[r2SCAN meta-GGA] AlB2N2P [P3m1]: atomic volume = 9 Å^3/atom